Computed values

Crystal & Symmetry & Theory & Result \\
\hline
In₂BaP₂ & R3̄m & HSE06 & theoretical band gap 0.64 eV \\
InScRbCsO₄ & P2/m & SevenNet-0 (machine-learned potential) & volume 16.5 Å³ per atom \\